| Compound | Theory | Nearest-neighbor Ta distance at the saddle point of the minimum-barrier hop [Å] | Vertical distance above the clean surface's outermost atom at the saddle of the minimum-barrier hop [Å] | QTAIM (Bader) charge at the saddle point of the lowest-barrier hop [e] | Absolute Hirshfeld spin moment of the adatom at the saddle point of the easiest hop [μB] |
|---|---|---|---|---|---|
| lone B ad-atom on Ta(100) | r2SCAN+rVV10 | 2.12 | 0.34 | -1.31 | 0.00 |